Computed values

- Pd6NiAg [P4/mmm]: MACE-MPA-0 (machine-learned potential) bulk modulus 140 GPa
- Cu$_3$Nb [#225]: PET-MAD-S 1.6 (machine-learned potential) bulk modulus 164 GPa
- CoIrNb [#194]: HSE12 bulk modulus 308 GPa
- Mo3Ru4Co [Cmm2]: PBEsol bulk modulus 298 GPa
- Lu$_6$TeO$_{12}$ [#148]: r²SCAN bulk modulus 159 GPa
- PtCo$_5$NbTi [#25]: PBEsol bulk modulus 257 GPa
- BaCd4GeSi2 [P4/mmm]: r²SCAN bulk modulus 57 GPa
- SnMn [#12]: PBEsol bulk modulus 106 GPa
- BaIn2O4 [R-3m], on the lattice of BaBi2O4: HSE06+D3 bulk modulus 28 GPa
- LiZr$_4$ [#12]: PET-OMAD-S (machine-learned potential) bulk modulus 78 GPa
- Rh2CuGe [Fm-3m]: r²SCAN bulk modulus 225 GPa
- Nb$_3$C$_2$ [#127]: HSE06 bulk modulus 287 GPa
- SbGaBr$_6$ [#148]: SevenNet-0 (machine-learned potential) bulk modulus 13 GPa
- Mn2IrCo2PdGa2 [Fmm2]: MACE-MPA-0 (machine-learned potential) bulk modulus 182 GPa
- FeRb$_2$F$_5$ [#123]: PET-OMat-S (machine-learned potential) bulk modulus 22 GPa
- Pt$_2$MoCrTi$_4$ [#123], with the lattice vectors of Ti$_4$CrMoCo$_2$: PBEsol bulk modulus 283 GPa
- CdPtVLi [#216]: LDA bulk modulus 155 GPa
- Lu$_6$O$_6$SeS$_2$ [#162]: r²SCAN bulk modulus 133 GPa
- NiCs$_4$O$_4$ [#12]: PET-OMat-S (machine-learned potential) (remark: doubtful: it relaxed to a cell whose proportions differ from the given one's by over 8%) bulk modulus 18 GPa
- Os$_3$Cr [#59]: MACE-MPA-0 (machine-learned potential) bulk modulus 360 GPa
- ordered HgSe$_{0.75}$S$_{0.25}$ [#215]: SevenNet-0 (machine-learned potential) bulk modulus 43 GPa
- Y$_3$As$_2$ [#166]: r²SCAN bulk modulus 60 GPa
- AuSr$_2$LiO$_4$ [#123]: vdW-DF2 bulk modulus 84 GPa
- Hg2STe [I-42d]: PBEsol bulk modulus 50 GPa
- Pt$_6$TaMg [#123]: EAM (force field) bulk modulus 182 GPa
- Sr3Sb2P [P-62m]: MACE-MPA-0 (machine-learned potential) bulk modulus 34 GPa
- CdIn$_6$Sr$_2$ [#164]: PBEsol bulk modulus 42 GPa
- KCl$_2$ [#12]: r²SCAN+D3(BJ) bulk modulus 15 GPa
- Ba2NiCu3Si2 [P3m1]: HSE06 bulk modulus 63 GPa
- Au$_2$InSb [#123]: SevenNet-l3i5 (machine-learned potential) bulk modulus 74 GPa
- Y2IrZn [P4/mmm]: PBEsol bulk modulus 93 GPa
- Mo4CrW5Co2 [C2/m], on the lattice of Mo4Mn5CrCo2: r²SCAN bulk modulus 604 GPa